MnAl12 [Im-3], tin substitutional on aluminum, 1 in every 24 substituted by optPBE-vdW -> density of electronic states g(E) within roughly 0.4 eV on either side of the Fermi level 0.312 states/eV per atom
Ti3Nb2Ru6Al [Pmm2] by r2SCAN+rVV10 (remark: doubtful: the average over energy may be far from the value at the Fermi level itself, and can even change the other way) -> density of electronic states g(E) within roughly 0.4 eV on either side of the Fermi level 0.445 states/eV per atom
Mg3Y3RhCuZn [P3], Zr substituting for Y, 1 in 9 by hybrid DFT (HSE06) -> density of electronic states g(E) within roughly 0.4 eV on either side of the Fermi level 0.648 states/eV per atom
HfCrCo [Amm2] by vdW-DF-C09 -> density of electronic states g(E) within roughly 0.4 eV on either side of the Fermi level 1.125 states/eV per atom
Zr5S8 [R-3m] by BEEF-vdW (remark: doubtful) -> density of electronic states g(E) within roughly 0.4 eV on either side of the Fermi level 0.436 states/eV per atom
CaAu3Sn3 [P21/m] by DFT (r2SCAN) -> density of electronic states g(E) within roughly 0.4 eV on either side of the Fermi level 0.377 states/eV per atom
Y2Ni4AlSi3 [P-4m2], neutral antisite aluminum on the yttrium sublattice, periodic cell with 30 atoms by mTASK -> density of electronic states g(E) within roughly 0.4 eV on either side of the Fermi level 0.482 states/eV per atom
YSc4Hf [Amm2], Ti substituting for Y, 1 in 6 by DFT (PBEsol) -> density of electronic states g(E) within roughly 0.4 eV on either side of the Fermi level 1.492 states/eV per atom